Simulation summary

first TS on the Si–Ge cleavage pathway for F⁻ attack on the SiGe model cluster Si(GeH3)(OH)2-GeH3 in aqueous solution, 6 further explicit waters, etchant at 1 mol/L, associative path; at this point: Si-F forms by B3LYP-D4/C-PCM → Si–Ge(leaving group) distance 2.391 Å, unsigned wavenumber of the imaginary mode 138 cm-1, forming Si–F bond distance 2.183 Å, angle of the bond being formed to the leaving-group bond 79 degrees